At the LDA level, W substituting for V (9-fold site) in MgV4O10 (Amm2) (1 in 12) (remark: doubtful: it includes the strain energy of another functional's geometry) shows a ΔE_sub of 2.46 eV.

At the LDA level, a neutral tellurium antisite on the lead site (next to 2 S and 4 Te) in ordered PbS0.5Te0.5 (P-1) (32-atom supercell, elemental reference states) (remark: doubtful: it includes the strain energy of another functional's geometry) shows an E_form of 1.20 eV.

At the HISS level, the (100) surface of Tl5BiTe4 (C2/m) (9.6 Å film) shows a computed Eg^dir of 1.221 eV.

At the v2-sregTM level, the (001) surface of Ta8Pt (Fmmm) (13.6 Å thick film) shows a density of electronic states g(E) within roughly 0.2 eV on either side of the Fermi level of 1.019 states/eV per atom.